Computed values

1. Cd2MgSn2Te5 [I-4m2, No. 119]: PET-MAD-S 1.6 (machine-learned potential) lowest optical phonon at the zone centre (negative if imaginary) -36.22 cm⁻¹